Calculated properties

Q: What does r²SCAN give for a neutral Sc vacancy in Sc2IrAl (P4/mmm) (32-atom cell)?
A: The density of states N(E) averaged over approximately E<sub>F</sub> ± 0.4 eV is 0.468 states/eV per atom.

Task: estimate the r²SCAN+SOC result for the (110) surface of Ta3Ag2 (I4/mmm) (9.5 Å film).
Answer: workfunction 4.64 eV